Calculated properties

Crystal, System, Functional, Remark, Infrared band strength per cell for out-of-plane polarisation [km/mol]
α-cristobalite SiO2(101) slab bearing 4.9 single silanols (≡Si-OH) per square nanometer of surface, "band of the O-C stretch of CH3 bonded to O (the 3rd highest in wavenumber of 3 such; one mode per cell) at the reacting site after the step O-H* + Hf(OMe)4 → O-Hf(OMe)3* + MeOH, 1.6 nm² cell", GGA-PBEsol, not checked against measurements; the product may have lower forms, 7.5